Task: estimate the HSE06 on r²SCAN geometries result for an O atom (of a hydroxyl; neighbours Zn at 2.07 Å (which has 4 O), Zn at 2.07 Å (4 O), In at 2.45 Å (4 O); H at 0.971 Å; 0.97 Å from the defect) at interstitial H (charge -1; as a hydroxyl; nearest metals Zn at 2.4 Å, Zn at 2.4 Å, Ga at 2.8 Å, In at 2.9 Å and Ga at 3.0 Å) in amorphous phase of In-Ga-Zn-O with 2:1:1 cation stoichiometry (remark: such values missed their lab check; a learned potential made the glass; it may ionize in a larger cell; metals trap two of the electrons, and in HSE06 such forms are almost never as stable as charge +1).
Answer: ¹⁷O C_Q -6.09 MHz and quadrupolar asymmetry 0.84

Task: estimate the harmonic transition-state theory on rev-vdW-DF2 result for the bond-breaking step HCOOH* → HCOO* + H* on bromine-precovered molybdenum (321), 6.3 Br nm⁻² (in-plane cell area 1.11 nm²) (remark: this method missed its lab check on clean surfaces' barriers; any barrier to entering the layer is left out).
Answer: log10 γ (reaction probability per gas-phase collision with the surface, no blocking by the layer, 300 °C) 0.0

Task: estimate the r²SCAN+rVV10 result for the band of the Mo-Cl stretch of Cl bonded to Mo (mixed with the skeletal bend at Mo bonded to Cl, Ge and two O; one mode per cell) at the reacting site after the step Ge-H* + MoO2Cl2 → Ge-MoO2Cl* + HCl on hydrogen-terminated germanium (111) with one hydrogen atom on every surface atom (in-plane cell area of 1.2 nm²) (remark: not checked against measurements; the product may have lower forms).
Answer: surface-normal component of the infrared intensity per cell 16 km/mol

Q: What does PBEsol on HSE06 geometries give for the Mg_Hf-Nb_Hf complex in monoclinic HfO2 (charge -2, spin 1/2, about C1 symmetry, nucleus: Hf with 7 O at 2.06 to 2.27 Å, 3.28 Å from the atom with the most spin) (remark: hardly checked against measurements for such a metal; the isotropic part lacks core polarization)?
A: The isotropic hyperfine coupling constant of ¹⁷⁷Hf is 10.2 MHz and the ¹⁷⁷Hf dipolar HFC A_dip (A∥ = A_iso + 2A_dip) is 0.29 MHz.

Task: estimate the rev-vdW-DF2 result for adsorbed CH3CHI on Ru(0001) bearing 1.3 preadsorbed 1,1,1,5,5,5-hexafluoroacetylacetonate (hfac) groups per nm² (1.59 nm² cell, hfac: hexafluoroacetylacetonate) (remark: this method missed its lab check on clean surfaces; the clean surface's cell may differ in width).
Answer: change in adsorbate binding energy from the clean surface (positive = weakened, negative = strengthened) -2.00 eV

Q: What does r²SCAN+rVV10 give for a free-standing (011) film of 8 cation layers cut from non-polar orthorhombic (Pbcn) Hf0.5Zr0.5O2 (indexed on a 4.9 × 5.7 × 5.2 Å cell, Hf and Zr in alternate planes, with 3 H2O taken up on each face per 38 Å² cell) (remark: not checked against measurements; sensitive to the arrangement of H)?
A: The cation sublattice layer spacing L1–L2 (L1 at the face with the higher vacuum level E_vac) is 1.896 Å, the cation sublattice layer spacing L2–L3 (L1 at the face with the higher vacuum level E_vac) is 1.951 Å, the cation sublattice layer spacing L3–L4 (L1 at the face with the higher vacuum level E_vac) is 1.932 Å, the cation sublattice layer spacing L4–L5 (L1 at the face with the higher vacuum level E_vac) is 1.919 Å, the cation sublattice layer spacing L5–L6 (L1 at the face with the higher vacuum level E_vac) is 1.930 Å and the cation sublattice layer spacing L6–L7 (L1 at the face with the higher vacuum level E_vac) is 1.943 Å.

Q: What does transition-state theory with Eckart tunneling on CCSD(T)//ωB97X-D3(BJ) give for the formation of CoH(CH3O)Cl2 from CoCl2 and CH3OH by gas-phase oxidative addition (remark: the same calculation in ωB97M-V missed its lab check on rates; a large T1 diagnostic; needs a change of spin, so may be far slower; may be far slower at low pressure; a path in another spin may be far faster; its basis overbinds saddles with such heavy atoms, so the barrier is probably too low)?
A: The log10 k (100 °C, doublet channel, high-pressure limit, k in cm³ molecule⁻¹ s⁻¹) is -42.4, the log10 k (200 °C, doublet channel, high-pressure limit, k in cm³ molecule⁻¹ s⁻¹) is -36.3, the log10 k (300 °C, doublet channel, high-pressure limit, k in cm³ molecule⁻¹ s⁻¹) is -32.2 and the log10 k (400 °C, doublet channel, high-pressure limit, k in cm³ molecule⁻¹ s⁻¹) is -29.3.

Q: What does HSE06 on r²SCAN+rVV10 geometries give for the orthorhombic antipolar polymorph of ZrO2 with Pbca symmetry (lattice-matched to the polar phase's (011) plane under +1% biaxial strain, in its own preferred orientation by energy) (remark: not checked against measurements)?
A: The theoretical energy gap is 5.43 eV.

Q: What does HISS give for Mg_Ga defect close to the pseudomorphic Al0.25Ga0.75N-on-GaN(0001) interface (Al0.25Ga0.75N/GaN interface 1, gallium-polar (0001) orientation of the GaN, 3.7 Å into the GaN) (remark: one site in one model; the same calculation in HSE06 missed its lab check)?
A: The thermodynamic charge-state transition energy (0/-1) from the valence band top of GaN is 0.39 eV.

Q: What does r²SCAN give for a complex of substitutional P on the C site and substitutional vanadium on the Si site in 4H-SiC (4H polytype, charge +1, Cs but nearly C3v symmetry, atom: the defect's P, with 3 Si and 1 V as neighbours)?
A: The Einstein frequency along the stiffest axis (all other atoms fixed) is 452 cm-1, the Einstein wavenumber along the intermediate principal axis (all other atoms fixed) is 448 cm-1 and the single-atom vibrational frequency in the softest direction with all other atoms frozen is 434 cm-1.

Q: What does rev-vdW-DF2 give for the reaction AlH3(N(CH3)3)* → AlH2(N(CH3)3)* + H* on Al/Ni-terminated NiAl(110) precovered with 0.6 iPr-amd per nm² (1.64 nm² cell, iPr-amd: N,N'-diisopropylacetamidinate) (remark: this method missed its lab check on clean surfaces' barriers)?
A: The energy barrier for the surface reaction from the adsorbed initial state is 0.08 eV and the apparent activation barrier, referenced to the gas-phase reactant is -1.82 eV.

Task: estimate the r²SCAN+rVV10 result for the point defect Be_Ge in ordered GeSe0.25S0.75 in P-1 (ordered compound, not a random alloy, Wyckoff site 2i, 3 × S at d_avg = 2.44 Å).
Answer: net atomic charge of Be from Bader analysis, defect charge state 0 1.67 e and net atomic charge of Be from Bader analysis, defect charge state -2 1.60 e

Task: estimate the ωB97M-V/SMD//B3LYP-D4 result for Si-Br bond cleavage in SiH2(SiH3)-Br (cluster model of halogen-etched Si) by aqueous HF2⁻ (extra explicit waters: 3, etchant: 1 M, mechanism: associative) (remark: this method missed its lab check; rough, as its top isn't a saddle).
Answer: gas-phase electronic component of the free-energy barrier at 25 °C -67.1 kJ mol⁻¹, solvation contribution to the Gibbs free energy of activation (implicit solvent, 25 °C) 44.1 kJ mol⁻¹ and zero-point correction to the Gibbs free energy barrier at 25 °C 3.6 kJ mol⁻¹

Task: estimate the DD-r²SCAN result for the point defect Cr_Al in wurtzite AlN (μ_tot(q = +2) = 1 μB, μ_tot(q = +1) = 2 μB) (remark: such values missed their lab check).
Answer: energy released on relaxing charge state +2 from the equilibrium geometry of charge state +1 to its own 0.74 eV, mean number of phonons emitted (Huang–Rhys factor) on relaxing in charge state +2 from the charge +1 geometry 8.2, effective phonon energy ħΩ in charge state +2, along the +2/+1 configuration coordinate 84 meV, energy released on relaxing charge state +1 from the equilibrium geometry of charge state +2 to its own 0.79 eV, mean number of phonons emitted (Huang–Rhys factor) on relaxing in charge state +1 from the charge +2 geometry 8.8 and effective phonon energy ħΩ in charge state +1, along the +2/+1 configuration coordinate 84 meV

Task: estimate the HSE06 on r²SCAN geometries result for a hydroxyl's H at interstitial H (charge +1) in amorphous phase of In-Ga-Zn-O with 2:3:1 cation stoichiometry (remark: such values missed their lab check, which had only other elements; a learned potential made the glass; some sites aren't minima in HSE06; some sites include a lasting rearrangement of the glass).
Answer: average absolute value of C_Q(²H) across 34 sites 0.240 MHz, smallest absolute ²H quadrupole coupling constant C_Q among 34 sites 0.143 MHz, largest ²H NMR quadrupolar coupling magnitude C_Q in a set of 34 sites 0.286 MHz, SD (1σ) of abs(C_Q) for ²H over 34 sites 0.038 MHz, mean ²H abs(C_Q), 4 sites whose O is bonded to 2 Ga 0.253 MHz and ²H nuclear quadrupole coupling constant C_Q for H on O coordinated to 2 In and 1 Zn (mean absolute value, 3 sites) 0.233 MHz

Q: What does optB88-vdW//rev-vdW-DF2 give for N2 adsorbed on Al/Cu-terminated η2-CuAl(001) (axes b < c < a) (remark: the same calculation in rev-vdW-DF2 missed its lab check)?
A: The adsorption energy (negative values indicate binding) is -0.24 eV and the energy of formation from NH3(g) and H2(g) is 1.30 eV.

Task: estimate the r²SCAN+rVV10//rev-vdW-DF2 result for CH3CH2I(ads) → CH3CHI(ads) + H(ads) on Rh(111) at a CO precoverage of 9.9 nm⁻² (in-plane cell area 1.01 nm²) (remark: the same calculation in rev-vdW-DF2 missed its lab check on clean surfaces' barriers; the slab's lower magnetic state isn't used).
Answer: energy barrier for the surface reaction from the adsorbed initial state 1.20 eV and apparent activation barrier, referenced to the gas-phase reactant 0.02 eV

Q: What does LAK on r²SCAN geometries give for an O atom (bonded to 2 In and 2 Zn; 2.48 Å from the defect) at an O vacancy holding one H (charge -1; as H on metal; the missing O was bonded to 2 In and 1 Zn; nearest metals In at 1.8 Å, In at 1.9 Å, Zn at 2.2 Å, Ga at 2.8 Å and Ga at 3.0 Å) in amorphous-phase InGaZnO4 (remark: such values missed their lab check; a learned potential made the glass; the structure isn't a minimum in HSE06; it may ionize in a larger cell; metals trap two of the electrons, and in HSE06 such forms are almost never as stable as charge +1)?
A: The ¹⁷O C_Q is -2.59 MHz.

Task: estimate the DFT-LDA result for the P21/c monoclinic phase of Hf0.25Zr0.75O2 with Ga dopants at 12.5% of cation sites and charge-neutralizing O vacancies at 3.12% of sites (zero external stress, random alloy modelled by one Zr21Hf7Ga4O62 SQS).
Answer: one third of the trace of the static dielectric tensor at fixed strain 18.2, lowest principal static dielectric constant at constant strain 15.9, ε_2^S (static, ε_1^S ≤ ε_2^S ≤ ε_3^S, principal values) 18.5 and greatest principal value of the static relative permittivity tensor at zero strain change 20.3

Task: estimate the LAK on r²SCAN geometries result for the F-43m GaP host with germanium incorporated at 3.12% of the phosphorus lattice positions (7.7×10²⁰ cm⁻³) (neutral dopants on a regular lattice, r2SCAN cell of the dopant-free crystal, SOC off) (remark: not checked against measurements; the mass is rough, as the band is strongly mixed).
Answer: ratio of doped to pristine band group velocity at the Fermi level, with supercell folding corrected for 0.98

Q: What does one-shot HSE06 on r²SCAN+rVV10 orbitals and geometries give for a free-standing (-111) film of 6 cation layers cut from monoclinic (P21/c) ZrO2 (bare, doped with 1 Mg for Zr and 1 O vacancy per 44 Å² cell, dopants in the middle layers) (remark: not checked against measurements)?
A: The solution energy of Mg taking up rock-salt MgO and giving off monoclinic ZrO2 is 1.899 eV per Mg.

Task: estimate the PBE0-D3(BJ) on r²SCAN+rVV10 geometries result for the reaction Al-O + H2 → Al-H + H-O of one molecule with one Al-O bond in amorphous Zr2Al2O7 (at one 1.83 Å bond picked as typical, with the attacked Al bonded to 5 O, and the leaving O to 2 Al and 1 Zr at angles of 105° and 152° to the bond) (remark: a learned potential made the glass).
Answer: theoretical Γ-point band gap of the cell before the molecule is introduced 6.10 eV, theoretical Γ–Γ gap of the periodic cell at the reactant-complex geometry 6.10 eV, theoretical HOMO–LUMO gap of the transition-state cell at Γ 5.84 eV and theoretical zone-centre energy gap of the cell at the product geometry 5.91 eV

Q: What does r²SCAN give for an O atom (bonded to 1 In and 3 Zn; 2.42 Å from the defect) at an O vacancy holding two H (charge 0; as two H on metals; the missing O was bonded to 2 In, 1 Ga and 1 Zn; nearest metals Zn at 2.1 Å, Ga at 2.1 Å, In at 2.2 Å, In at 2.3 Å and In at 3.4 Å) in amorphous phase of In-Ga-Zn-O with 5:1:3 cation stoichiometry (remark: such values missed their lab check; a learned potential made the glass)?
A: The ¹⁷O C_Q is -1.61 MHz and the quadrupolar asymmetry is 0.53.

Task: estimate the HSE result for the point defect Cr_La in hexagonal La2O3 in P-3m1 (charge -2, spin 5/2, about C1 symmetry, nucleus: La with 7 O at 2.39 to 2.76 Å, 5.4 Å from the atom with the most spin) (remark: this charge is never the stable one; the ground state is unsure).
Answer: integrated spin magnetization in the atom's Voronoi volume 0.004 electrons, d-orbital spin population in the atom's PAW sphere 0.002 electrons and f-electron spin density integrated over the atomic PAW sphere 0.001 electrons

Q: What does r²SCAN give for an O atom (bonded to 4 Zn; 2.89 Å from the defect) at an O vacancy (charge 0; the missing O was bonded to 1 Ga and 3 Zn; nearest metals Zn at 1.5 Å, Ga at 1.7 Å, Zn at 2.2 Å, Zn at 2.2 Å and Zn at 3.3 Å) in non-crystalline Ga-Zn oxide of metal composition Ga:Zn = 1:2 (remark: not checked against measurements; a learned potential made the glass; with the core hole its sign may differ)?
A: The initial-state O 1s core-level binding energy shift relative to the O average in the defect-free film is 0.01 eV and the O 1s binding energy shift in the initial-state approximation, relative to the same atom without the defect is 0.20 eV.

Q: What does PBEsol on HSE06 geometries give for F on O's site next to F on O's site in ZrSiO4 in I41/amd (charge +1, spin 1/2, about C2 symmetry, nucleus: Zr with 6 O at 2.14 to 2.33 Å and 2 F at 2.32 Å, with the most spin) (remark: hardly checked against measurements for such a metal; this charge is never the stable one; the orbital term is left out, and may be large; the isotropic part lacks core polarization)?
A: The Zr-91 spin-dipolar hyperfine constant A_dip (A∥ = A_iso + 2A_dip) is 22.7 MHz.

Task: estimate the r²SCAN+rVV10 result for the band of the O-H stretch of OH bonded to Hf (the lower in wavenumber of 2 such; one mode per cell) at the reacting site after the step Hf-O-H* + SiMe3(NMe2) → Hf-O-SiMe3* + HNMe2 (earlier: HfCl4 binds at O-H and loses Cl as HCl, then H2O replaces the grafted group's Cl with OH, releasing HCl (three times)) on hydroxylated α-cristobalite SiO2(101) (single silanols, 4.9 OH/nm²) (in-plane cell area of 1.6 nm²) (remark: the product may have lower forms).
Answer: mean bond distance of the stretching bonds 0.962 Å and k_∥ (Cartesian, interatomic, along the bond) 49.7 eV/Å²

Q: What does r²SCAN molecular dynamics give for the recoil ejection of SiHBr from the surface of clean Si(100)-p(2×2) (buckled dimers) + 5.1 HBr/nm² (10.37 eV of recoil energy imparted along the outward normal to the entire SiHBr moiety, attached via 2 Si–Si bonds with its Si lying 2.12 Å beneath the topmost atom, 1.18 nm² simulation cell, 0 K, single run)?
A: The vertical displacement of SiHBr at 13.53 fs is 0.570 Å, the vertical displacement of SiHBr at 26.5 fs is 1.07 Å, the vertical displacement of SiHBr at 39.7 fs is 1.53 Å, the vertical displacement of SiHBr at 57.3 fs is 2.06 Å, the vertical displacement of SiHBr at 74.9 fs is 2.51 Å and the vertical displacement of SiHBr at 96.9 fs is 3.02 Å.

Q: What does r²SCAN give for one bromine atom captured by a single vacancy in W in Pm-3n (most stable of the nonequivalent W vacancy sites, Br neighboring 10 W)?
A: The partial charge on bromine from Bader analysis is -0.69 e and the V_Bader(Br) is 16.4 Å3.

Q: What does LAK on r²SCAN geometries give for 3C-SiC (F-43m) with Be on 3.12% of the Si sites (1.5×10²¹ cm⁻³) (periodic array of neutral dopants, at the undoped r2SCAN lattice, site symmetry 3m, no spin-orbit coupling) (remark: not checked against measurements; another form is close in energy, and other methods may prefer it)?
A: The shift on doping of the fourth-lowest level into which the valence band edge splits (minority spin) is 1.061 eV and the spectral weight of the fourth-lowest level into which the valence band edge splits (minority spin) is 10 %.

Q: What does ωB97M-V/SMD//B3LYP-D4 give for the aqueous cleavage of the Si-Br bond of Si(SiH3)3-Br (a cluster model of silicon after a halogen's etch) by water (1 further explicit water, in pure water, associative path) (remark: this method missed its lab check; the change with temperature is unreliable; rough, as its top isn't a saddle)?
A: The Gibbs free energy of activation ΔG‡ at 80 °C for the greatest climb from the reactants or any previously reached minimum is 73.6 kJ mol⁻¹, the log10 of the pseudo-first-order Eyring rate constant per bond in s⁻¹ at 80 °C in pure water is 2.0, the Gibbs free energy of activation ΔG‡ at 160 °C for the greatest climb from the reactants or any previously reached minimum is 85.1 kJ mol⁻¹ and the log10 of the pseudo-first-order Eyring rate constant per bond in s⁻¹ at 160 °C in pure water is 2.7.

Task: estimate the LAK on r²SCAN geometries result for a Zn atom (bonded to 4 O; 2.74 Å from the defect) at an O vacancy with one H 2.4 Å away (charge -1; as H on metal; the missing O was bonded to 4 Zn; the metals nearest to the vacant site are Zn at 1.6 Å, Zn at 1.6 Å, Zn at 1.8 Å, Zn at 2.3 Å and Zn at 3.2 Å) in non-crystalline Ga-Zn oxide of metal composition Ga:Zn = 1:5 (remark: such values missed their lab check; a learned potential made the glass; the structure isn't a minimum in HSE06; it may ionize in a larger cell; metals trap two of the electrons, and in HSE06 such forms are almost never as stable as charge +1; the sign means little, as η is near 1).
Answer: QCC C_Q for Zn-67 25.1 MHz